gas-phase reaction InMeF2 → InMeF + F | a collision-limit estimate on ωB97M-V//PBE0-D3(BJ) (remark: not checked against measurements) | log₁₀ of the upper-bound high-pressure-limit rate coefficient in s⁻¹ at 200 °C: -34.3 | log₁₀ of the upper-bound high-pressure-limit rate coefficient in s⁻¹ at 300 °C: -25.3 | log₁₀ of the upper-bound high-pressure-limit rate coefficient in s⁻¹ at 400 °C: -18.9
the gas-phase reaction Rh(Me-amd)(CO)2 → Rh(CO)2 + Me-amd, Me-amd: N,N'-dimethylacetamidinato | a collision-limit estimate on ωB97M-V//PBE0-D3(BJ) (remark: not checked against measurements; unsure, as CCSD(T) disagrees) | log₁₀ of the upper-bound high-pressure-limit rate coefficient in s⁻¹ at 400 °C: -8.0